{"compound": "chromium vanadium niobium nitride Cr2VNb2N5", "space_group": "P-1, triclinic", "system": "C2/m-ordered", "method": "GAM", "net magnetization [μB/atom]": 0.7}
{"compound": "yttrium palladium zinc silicide Y2Pd3ZnSi4", "space_group": "P-4m2, tetragonal", "method": "PET-OMAD-S (machine-learned potential)", "GH [GPa]": 39.82, "modulus of elasticity (Hill average) [GPa]": 108.1, "elastic stiffness coefficient c11 [GPa]": 168.2, "elastic stiffness coefficient c12 [GPa]": 85.25, "elastic stiffness coefficient c13 [GPa]": 116.5, "elastic stiffness coefficient c33 [GPa]": 166.6}
{"compound": "intermetallic FePtNi4", "space_group": "C2/m, monoclinic", "method": "r²SCAN", "remark": "doubtful: it includes the strain energy of another functional's geometry", "ΔHf [eV/atom]": -0.1}
{"compound": "intermetallic TaNiPt", "space_group": "C2/m, monoclinic", "system": "pressure: 1.5 GPa", "method": "MS2", "remark": "doubtful: the average over energy may be far from the value at the Fermi level itself, and can even change the other way", "average DOS within approximately ±0.4 eV of the Fermi level [states/eV per atom]": 0.458}
{"compound": "iridium palladium silicide Ir2PdSi2", "space_group": "P4/mbm, tetragonal", "method": "PBEsol", "ΔHf [eV/atom]": -0.6}
{"compound": "potassium sodium tantalum oxide KNaTa2O6", "space_group": "Amm2, orthorhombic", "system": "pressure: 2.5 GPa", "method": "GLLB-SC", "theoretical energy band gap [eV]": 4.6}
{"compound": "Fe9CoPt2", "space_group": "C2/m", "method": "EAM (force field)", "min. optical phonon freq. at Γ (imag. as negative) [cm⁻¹]": 81.27}
{"compound": "intermetallic Hf3VFe4", "space_group": "P4/mmm, tetragonal", "method": "PBEsol", "net magnetization [μB/atom]": 0.1}
{"compound": "HgZn3STe3", "space_group": "R3m", "system": "+1.5% biaxial strain in the (0001) plane, other dimensions held", "method": "r²SCAN", "remark": "doubtful: the gap is so narrow that the bands may be crossed or inverted", "theoretical Eg^dir [eV]": 0.139}
{"compound": "intermetallic Fe3Au5CoNi", "space_group": "Pm, monoclinic", "method": "PBEsol", "net magnetization [μB/atom]": 1.1}
{"compound": "In2ZnSiO4", "space_group": "C2/m, monoclinic", "system": "+4.5% biaxial strain parallel to (001), zero out-of-plane strain", "method": "r²SCAN", "average nearest-neighbor distance ⟨dNN⟩ [Å]": 1.987, "distance from indium to the closest atom in its first coordination shell [Å]": 2.293, "d_max from In to its first coordination shell [Å]": 2.485}
{"compound": "intermetallic CaAgSn2", "space_group": "P4/nmm, tetragonal", "method": "PET-MAD-S 1.6 (machine-learned potential)", "bulk modulus B [GPa]": 44}